First-principles data

CCSD(T)//ωB97X-D3(BJ) predicts that the gas-phase dissociative ionization e⁻ + AcOEt → CH3CH2OCO⁺ + CH3 + 2 e⁻ (parent molecule: ethyl acetate) has a thermochemical threshold E_th(0 K) of 11.00 eV.

B2GP-PLYP-D3(BJ)//ωB97X-D3(BJ) predicts that the gas-phase dissociative electron attachment e⁻ + SnMe3(NMe2) → SnMe3⁻ + NMe2 (remark: not checked against measurements) has a thermochemical threshold E_th(0 K) of 1.18 eV.

B2GP-PLYP-D3(BJ)//ωB97X-D3(BJ) gives the gas-phase ion-pair formation e⁻ + MgCl(NHMe) → MgCl⁻ + NHMe⁺ (rearranged) + e⁻ (remark: not checked against measurements) a thermochemical threshold E_th(0 K) of 7.57 eV.

CCSD(T)//ωB97X-D3(BJ) predicts that the gas-phase dissociative electron attachment e⁻ + SiEt2Cl2 → SiEt2Cl + Cl⁻ (remark: not checked against measurements) has a thermochemical threshold E_th(0 K) of 1.43 eV.

B2GP-PLYP-D3(BJ)//ωB97X-D3(BJ) gives the ionizing collision of an electron with a free FeH(CO)₄ molecule producing Fe(CO)₄ + H⁺ + 2e (remark: not checked against measurements; a ground state's spin is unsure; spin-contaminated) a thermochemical threshold E_th(0 K) of 16.66 eV.

CCSD(T)//ωB97X-D3(BJ) predicts that the gas-phase dissociative electron attachment e⁻ + i-Si4H10 → Si(SiH3)3⁻ + H (remark: not checked against measurements) has a thermochemical threshold E_th(0 K) of 1.11 eV.

B2GP-PLYP-D3(BJ)//ωB97X-D3(BJ) gives the gas-phase dissociative electron attachment e⁻ + PdCl2(PMe3) → PdCl2⁻ + PMe3 (remark: not checked against measurements) a thermochemical threshold E_th(0 K) of -0.68 eV.

B2GP-PLYP-D3(BJ)//ωB97X-D3(BJ) predicts that CHI⁻ formation by electron attachment to gas-phase CHBrI with loss of a neutral bromine atom (remark: not checked against measurements) has a thermochemical threshold E_th(0 K) of 1.39 eV.